Task: estimate the ωB97M-V//r²SCAN+rVV10 result for the reaction C5H9O2* + H* → tBuCOOH at a full inhibitor layer of pivalic acid (bound by tBuCOOH + NH2* → C5H9O2* + NH3; 3.4 per nm²) on amorphous Si3N4 with surface densities of 4.3 NH2 and 4.3 NH per nm² (1.16 nm² cell) (remark: r2SCAN+rVV10 missed its lab check on layers' densities and losses; a higher saddle may lie on the way; its edge-sharing tetrahedra may be unusually reactive; one patch of a glass that a learned potential made; the slab has a lower form).
Answer: activation energy (E_act) 3.16 eV

Task: estimate the ωB97M-V//r²SCAN+rVV10 with a CCSD(T) cluster correction result for the ligand transfer F* + SiHCl(CH3)2 → Cl* + SiHF(CH3)2, which hands Cl to a top Si atom (originally bonded to 3 O and 1 F) on α-cristobalite SiO2(101) at a surface fluorine density of 4.9 nm⁻² (1.63 nm² cell) (remark: r2SCAN+rVV10 missed its lab check on barriers).
Answer: Ea from the adsorbed state 2.07 eV, apparent activation barrier relative to the separated reactants 1.66 eV, barrier for the reverse step, starting from the adsorbed products 1.79 eV and overall barrier including desorption (largest rise from any state to a later one) 2.07 eV